compound  symmetry  system  functional  remark  result
Bi$_{4}$Te$_{5}$S  Cm  holes  r2SCAN + spin-orbit coupling  The undoped crystal's own electrons and holes change the coefficient by 10 μV/K or more up to 10¹⁹ per cm³ at 300 K, up to 10²⁰ at 600 K and up to 10²⁰ at 900 K, and the second set's often at heavier doping and lower temperature too. Those values hang on the gap, and on giving electrons and holes the same relaxation time. r2SCAN usually makes a gap too narrow. HSE06 gives these bands a gap of 0.04 eV  Seebeck coefficient at 600 K and a carrier concentration of 1e+18 cm⁻³ 2 μV K⁻¹; Seebeck coefficient at 600 K and a carrier concentration of 1e+21 cm⁻³ 72 μV K⁻¹
Li2CeBiSe4  P2/m  -  DFT-r2SCAN  -  V/N 24.9 Å³/atom
IrErSi  Pnma  193Ir Mössbauer effect  DFT-r2SCAN  -  quadrupole splitting (QS) at the Ir site -2.60 mm/s; V$_{zz}$ at the Ir nucleus -14.9 ×10²¹ V/m²; iridium electric field gradient (EFG) asymmetry parameter 0.91
rhombohedral TiBaO$_{3}$  R3m  point defect F$_{\mathrm{O}}$  r2SCAN with HSE06 band edges  further charges may be stable  trap depth E$_{c}$ − E$_{t}$ (+/0) 0.37 eV